First-principles data

Crystal	Symmetry	System	Functional	Result
VNbO5	P4/n	temperature: 300	r2SCAN+U	phonon thermal conductivity in the c direction at 300 K from the BTE with r2SCAN+U force constants 3.07 W m-1 K-1
Pd4Ti2CaSrSb4	I-4	temperature: 300	r2SCAN	κL along c at 300 K (r2SCAN-BTE) 2.54 W m-1 K-1
Al3Ga5Zn4O16	Pmma	-	r2SCAN	total magnetic moment per atom 0.00 Bohr magnetons per atom
UPbRb2O6	Fm-3m	(1 0 0) surface plane	r2SCAN	surface energy γ 0.68 J/m^2